First-principles data

Fe2PtNi9 [P4/mmm], +3% biaxial strain in the (001) plane by DFT (PBEsol) → average volume per atom 11.2 Å^3/atom